Within r2SCAN+rVV10 on rev-vdW-DF2 geometries, an ordered monolayer of the carboxylic acid C7H5F9O2 (R-COOH → RCOO* + H*, R = 1H,1H,2H,2H-perfluorohexyl, H* on a surface anion) on bare rutile TiO2(110) (remark: not checked against measurements; sensitive to the slab's thickness; a small difference, which magnifies errors) is found to have a reaction energy per added molecule (on going from 2.09 to 2.61 per nm², negative if favourable) of -2.2 eV.
Within HISS, a gallium vacancy near the interface of SiO2 with the (1-100) surface of GaN (0.6 Å from interface 2 on the GaN side, at a site with 3 N and 1 O nearest neighbours) (remark: one site in one model; a metastable level in HSE06; includes a wider rearrangement of the stack; not converged with the cell's size; the same calculation in HSE06 missed its lab check) is found to have a transition level above valence band of GaN (0/-1) of 3.88 eV.
Within harmonic transition-state theory on RPBE//rev-vdW-DF2, conversion of the ring species cyclo[CH(SiI)CHCHCHCH]* to cyclo[CH(Si)CHCHCHCH]* with release of I* onto Si/Ti-terminated Ti5Si3(0001) (remark: the program warned about an electronic state; no saddle, as the path falls straight to the products) is found to have a log10 of the backward rate constant in s⁻¹ (300 °C, per site at unit coverages) of 3.7.
H at an interstitial site in amorphous In-Sn-Zn oxide (In:Sn:Zn = 1:1:1 at. ratio) (over 18 sampled electron-trap-capable sites, E_C − E_F = 0 eV) was studied in hybrid DFT (HSE06) (remark: a learned potential made the glass; not checked against measurements), where its share of sites whose stable charge is +1 equals 100 %.
Within DFT (LDA), polar orthorhombic (Pca21) HfO2 with Mg on 6.25% of the cation sites and compensating vacancies on 3.12% of the O sites ((001) film at -2% biaxial strain, one quasi-random Hf30Mg2O62 cell, uniform polarization reversal with the polar and spacer layers swapping roles) (remark: the same calculation in r2SCAN+rVV10 missed its lab check; real films switch at far lower fields) is found to have an intrinsic coercive field from the path's steepest slope (forward) of 11.3 MV/cm and an intrinsic coercive field from the path's steepest slope (backward) of 3.7 MV/cm.
An O atom (bonded to 2 In and 2 Zn; 3.02 Å from the defect) at interstitial H (charge +1; as a hydroxyl; nearest metals Zn at 2.4 Å, In at 2.5 Å, Zn at 2.7 Å, In at 2.7 Å and Ga at 3.0 Å) in amorphous InGaZnO_x (In/Ga/Zn molar ratio 2/1/3) was studied in DFT (r2SCAN) (remark: such values missed their lab check; a learned potential made the glass; includes a lasting rearrangement of the glass), where its quadrupole coupling C_Q of ¹⁷O equals -3.18 MHz and its field-gradient asymmetry η equals 0.66.
the reaction Ru(CH2CHCHCH2)(PhEt)* → Ru(CH2CHCHCH)(PhEt)* + H* on Ru(0001) precovered with 7.5 CO per nm² (1.59 nm² cell, PhEt: ethylbenzene) was studied in RPBE//rev-vdW-DF2 (remark: the clean surface was searched harder than the layer), where its energy of the transition state less that on the clean surface, both relative to the gas equals 3.59 eV.
Zr at the Ir(111)‖3C-SiC(111) coincidence interface, SiC being Si-terminated (A = 0.77 nm² per solute, coincidence lattice of 4:3 surface meshes, azimuthal rotation 30°, SiC strained by 1.9% and 1.9%) was studied in DFT (r2SCAN) (remark: not checked against measurements; an idealized interface, with no sites tried inside the SiC; the conductor would break within itself first), where its free-surface segregation energy from a substitutional site in bulk Ir (negative if bound) (solute on the Ir fracture surface) equals -0.58 eV.
The band of the torsion of OH bonded to Si (mixed with the motion of the slab's own bonds; skeletal bend at Si bonded to four O; one mode per cell) at the reacting site before the step O-H* + (O)2Hf(C5H5)(NMe2)* → (O)3Hf(C5H5)* + HNMe2 (earlier: HfCp(NMe2)3 binds at O-H and loses NMe2 as HNMe2, then the grafted group loses NMe2 as HNMe2 to another O-H) on amorphous SiO2 with a surface OH density of 4.1 nm⁻² (cell covering 1.5 square nanometres) was studied in DFT (PBEsol) (remark: not checked against measurements; one small patch, and a learned potential made the glass; less sure, as it couples to atoms that were held), where its infrared intensity (per cell, field normal to the surface) equals 1.8 km/mol.
Within DD-r2SCAN, a substitutional Zn atom (ZnC) in C [Fd-3m, no. 227] (M_tot = 2 μ_B at q = 0, M_tot = 1 μ_B at q = -1) (remark: the spin is unsure) is found to have a transition level above valence band (0/-1) of 2.08 eV and a transition level below conduction band (0/-1) of 3.51 eV.
Within r2SCAN+rVV10, an M-phase (P21/c) Hf0.5Zr0.5O2 (001) film with 6 layers of metal ions and vacuum on both sides (Hf and Zr alternating by plane, 2×1 in-plane cell, bare surfaces, substitutional La on Hf (2) and O vacancies (1) per 53 Å² cell, dopants in the subsurface cation layer at the face with the lower undoped vacuum level) (remark: not checked against measurements; the doped film is only metastable; the k-mesh can miss a band edge) is found to have an ionisation energy (face with the higher vacuum level before doping) of 7.92 eV, an ionisation energy (face with the lower vacuum level before doping) of 6.61 eV, an electron affinity (face with the higher vacuum level before doping) of 3.95 eV, an electron affinity (face with the lower vacuum level before doping) of 2.64 eV and a calculated band gap (counting any surface states) of 3.97 eV.
Co interstitial in a-Na2Si2O5 (average of the lowest-energy sites of the cells) was studied in DFT (r2SCAN) (remark: not checked against measurements; a learned potential made the glass; inside a band), where its transition level above valence band (+3/+2) equals -0.58 eV.
V_Ge near the SiO2/Si0.75Ge0.25(001) interface with Si0.75Ge0.25 coherently strained to Si (4.7 Å from interface 2 on the Si0.75Ge0.25 side, at a site with 1 Ge and 3 Si nearest neighbours) was studied in HISS (remark: one site in one model; the defect moves or rebonds away from this site; not converged with the cell's size; the same calculation in HSE06 missed its lab check), where its transition level above valence band of Si0.75Ge0.25 (-1/-2) equals 1.15 eV.
Within LAK on r2SCAN geometries, Al-site-doped AlN (P63mc, [C]/([C]+[Al]) = 2.78%, N_C = 1.3×10²¹ cm⁻³) (neutral dopant superlattice, lattice fixed at the undoped r2SCAN value, C_s site, without SOC) (remark: not checked against measurements) is found to have a magnetic moment per dopant of 1 μB, a magnetic moment on C of 0.47 μB and a magnetic moment on C's neighbors of 0.01 μB.
Within r2SCAN on HSE06 geometries, Sc on Si's site next to vanadium (V, which isn't a vacancy) on Si's site in 4H-SiC [P63mc] (4H polytype, charge +1, spin 1/2, on the quasi-cubic site of Si and the quasi-cubic site of Si, about C1 symmetry, nucleus: Si with 4 C at 1.86 to 1.88 Å, 1.86 Å from the atom with the most spin, mean of 2 alike) is found to have a net spin on the atom (in its Voronoi cell) of 0.001 electrons.
Within RPBE ΔSCF on r2SCAN+rVV10 geometries, a surface Si atom (bonded to 4 Ni, and to C and Co of the adsorbate; 0.2 Å above the adsorbate-free surface's top heavy atom) beside intact adsorbed CoCp(CO)2 on pristine (010) facet of Pnma NiSi (smallest lattice constant b) (θ = 0.89 nm⁻²) (remark: its lab check passed, but had no case like this; the thin slab distorts; the surface is metastable, as it has a lower form; partly dissociated, with a bond stretched by over 18%) is found to have a core-level Si 2p3/2 binding energy (from the Fermi level, calibrated to one measured line) of 99.54 eV and a core-level Si 2p3/2 binding-energy shift (relative to the substrate's own line) of -0.13 eV.
Within DLPNO-CCSD(T)/CBS//B3LYP-D4 plus ωB97M-V/SMD solvation, HF2⁻-driven scission of the Si–P bond of SiF3–PH2, a cluster model of P-doped silicon, in aqueous solution (with 3 extra explicit water molecules and 1 M etchant, via an associative route) (remark: this method missed its lab check; no saddle was found, so a constrained structure stands in for it; in ωB97M-V/SMD it lies below a neighboring minimum, so is no barrier from that side) is found to have a Gibbs energy of the first transition state relative to the separated reactants (Si-F forms, 25 °C) of 31.7 kJ/mol.
Within ωB97X-D3(BJ), the gas-phase ligand exchange Cu(P(CH3)3)Cp + AlCl3 → Cu(P(CH3)3)Cl + AlCpCl2 is found to have a Cu-C distance (reacting bond in the first reactant) of 2.22 Å, a Cu-C Mayer bond order (reacting bond in the first reactant) of 1.34, a Hirshfeld charge on the Cu in the first reactant of 0.28 e, a Al-Cl distance (reacting bond in the second reactant) of 2.07 Å, a Al-Cl Mayer bond order (reacting bond in the second reactant) of 1.27 and a Hirshfeld charge on the Al in the second reactant of 0.54 e.
Within PBEsol at r2SCAN's lattice, Si on Al's site next to a vacancy of O in theta-Al2O3 [C2/m] (charge +1, at a 3-fold site of O, C1 symmetry) is found to have a mean distance from Si to 3 O neighbours (for the defect's Si) of 1.709 Å.
The Si–F complex (SiHf–FO) in HfSiO4 [I4_1/amd, no. 141] (charge +1, atom: O with 2 Si at 1.67 to 1.70 Å and 1 Hf at 2.20 Å, 1.7 Å from the defect) was studied in r2SCAN ΔSCF (remark: such values missed their lab check), where its core-level O 1s binding-energy shift (relative to the perfect crystal) equals 1.78 eV, its initial-state part of the O 1s shift (relative to the perfect crystal) equals 1.41 eV and its final-state (screening) part of the O 1s shift (relative to the perfect crystal) equals 0.37 eV.
Within LAK on r2SCAN geometries, an In atom (bonded to 6 O; 2.68 Å from the defect) at an O vacancy holding two H (charge +2; as one H on metal and a hydroxyl; the missing O was bonded to 2 In and 2 Zn; nearest metals Zn at 1.8 Å, In at 2.4 Å, In at 2.4 Å, Zn at 2.8 Å and Zn at 3.6 Å) in amorphous In-Zn-O with In:Zn = 1:5 (remark: such values missed their lab check, which had only other elements; a learned potential made the glass; the sign means little, as η is near 1) is found to have a quadrupole coupling C_Q of ¹¹⁵In of -184 MHz.
Within ωB97M-V//ωB97X-D3(BJ), gaseous MnCp(CO)(SMe2)⁻ (in loosely held pieces, anion of: carbonyl(cyclopentadienyl)(dimethyl sulfide)manganese) (remark: a ground state's spin is unsure; spin-contaminated) is found to have a ground-state spin multiplicity of 4.
Within optB86b-vdW on r2SCAN geometries, interstitial Nb (Nb_i) diffusion in Ti3SiC2 [P6_3/mmc, no. 194] (remark: not checked against measurements; a lower, disordered structure isn't counted) is found to have a migration barrier (within the (001) plane) of 0.35 eV, a solution energy at the highest saddle (against bulk Nb) of 3.00 eV, an energy of the true interstitial above the lowest form, where it takes a host atom's site of 0.05 eV and a migration barrier as a true interstitial, never resting on a host atom's site of 0.98 eV.
the reaction CoCp(CO)2* → CoCp(CO)* + CO* on Si-terminated CoSi2(111) precovered with 2.7 N(CH3)2 per nm² (1.49 nm² of surface per periodic cell) was studied in r2SCAN+rVV10//rev-vdW-DF2 (remark: the same calculation in rev-vdW-DF2 missed its lab check on clean surfaces' barriers), where its activation barrier from the adsorbed reactant equals 0.33 eV, its energy of the transition state relative to the gas-phase reactant equals -1.13 eV and its energy of the transition state less that on the clean surface, both relative to the gas equals -0.47 eV.